Task: estimate the EV93 result for In2Ga2NSb3 (P3m1).
Answer: density of states within about 0.2 eV of the Fermi level 0.242 states/eV per atom

Task: estimate the vdW-DF result for NbTi2SSe5 (P3m1) (+2% biaxial strain in the (0001) plane).
Answer: density of states within about 0.2 eV of the Fermi level 0.451 states/eV per atom